Simulation summary

With HSEsol, we obtain for copper oxide (Cu₂O) (space group Fd3̄m) (remark: doubtful: it includes the strain energy of another functional's geometry) a total energy with respect to the Pn3̄m structure of 130.1 meV/atom.